Calculated properties

alpha-aluminum oxide (R-3c, #167), Ru interstitial defect (Ru_{i}), charge -1, spin 1/2, about C1 symmetry, nucleus: O with 3 Al at 1.80 to 1.97 Å, 2.77 Å from the atom with the most spin by PBEsol on HSE06 geometries (remark: this charge is never the stable one) => a_iso(¹⁷O) -85.2 MHz, electron–nuclear dipolar coupling constant T for ¹⁷O (A∥ = A_iso + 2T) -8.02 MHz, quadrupolar coupling constant χ of oxygen-17 2.43 MHz, N↑ − N↓ in the atom's Voronoi cell 0.072 electrons
monoclinic hafnia, complex of substitutional Sc on the Hf site and substitutional Zr on the Hf site (Sc_{Hf}–Zr_{Hf}), charge 0, spin 1/2, about C1 symmetry, nucleus: O with 3 Hf at 2.04 to 2.18 Å, 2.71 Å from the atom with the most spin by DD-PBE0 on HSE06 geometries => a_iso(¹⁷O) -9.96 MHz, electron–nuclear dipolar coupling constant T for ¹⁷O (A∥ = A_iso + 2T) -9.76 MHz, N↑ − N↓ in the atom's Voronoi cell 0.056 electrons